crystal	space group	system	theory	remark	result
Ta7Fe6B8	P6/m	-	PBE	-	net spin moment 0.00 Bohr magnetons per atom
PbNiRhMn	F$\bar{4}$3m	-	r2SCAN	-	net spin moment 1.25 Bohr magnetons per atom
Al$_2$GaLuS$_6$	R3	-	PET-MAD-S 1.6 (machine-learned potential)	-	elastic stiffness c44 34.88 GPa; ν (Hill average) 0.334; polycrystalline longitudinal elastic wave velocity v$_l$ 5.638 km/s; isotropic aggregate V$_S$ 2.815 km/s; elastic-constant Debye temperature T$_D$ 351.9 K
Cd2ZnS3	I-4m2	+3% uniaxial strain along [100]	r2SCAN	-	volume 23.6 Å³ per atom
Mg$_2$ZnN$_2$	P$\bar{3}$m1	-	PBE	without LO-TO splitting	highest Γ-point phonon frequency 519 cm-1
InGa5N6	P31m	+1% biaxial strain in the (10-10) plane	HSE06@PBE	-	theoretical smallest direct gap 2.428 eV
ordered Zr$_{0.25}$Hf$_{0.75}$O$_2$	P$\bar{4}$m2	-	rSCAN	doubtful	hole eff. mass (directional harmonic avg.) 2.215 m_e
AlInO$_3$	P6$_3$/mmc	ε$_{biax}$ = +0.75% in the (0001) plane	LAK	-	theoretical bandgap energy 3.08 eV
LuAl3O6	R3	-0.8% uniaxial strain along [1-100]	PBE	-	average strain perpendicular to the loading direction 0.243 %
delafossite CoPdO$_2$	-	-	MACE-MPA-0 (machine-learned potential)	-	volume 11.0 Å³ per atom
TaSiC2	Pm	+2% biaxial strain in the (001) plane, other dimensions held	LDA	-	mean nearest-neighbour (NN) spacing 1.943 Å; shortest center-to-vertex distance in the Si coordination polyhedron 1.871 Å; longest Si–X distance (X = first-shell neighbor) 2.017 Å
HoB$_2$	P6/mmm	-	PBEsol	doubtful	average DOS within approximately ±0.2 eV of the Fermi level 1.232 states/eV per atom; spin polarization P close to the Fermi level -69.62 %
YGaAl2N4	P-42m	on the lattice of ScGaAl2N4	PBEsol	-	elastic stiffness c33 258.8 GPa; elastic stiffness c44 62.99 GPa; ν (Hill average) 0.391; polycrystalline longitudinal elastic wave velocity v$_l$ 7.629 km/s; isotropic aggregate V$_S$ 3.228 km/s; elastic-constant Debye temperature T$_D$ 479.8 K
HfZrCl8	P-1	-3.6% biaxial strain in the (100) plane, other dimensions held	HSE06@PBE	-	theoretical bandgap energy 5.06 eV
Sr2Cu3O4Br2	I4/mmm	-1% uniaxial strain along [001]	r2SCAN	-	theoretical bandgap energy 0.00 eV
Sn$_6$PrLu	P4/mmm	ε$_{biax}$ = -0.8% in the (001) plane	PBE	-	average DOS within approximately ±0.2 eV of the Fermi level 0.936 states/eV per atom; spin polarization P close to the Fermi level 43.68 %; maximum local spin moment 2.090 μ_B; strain energy E$_s$ 0.546 meV per atom; average in-plane normal stress (+ tensile, − compressive) -0.403 GPa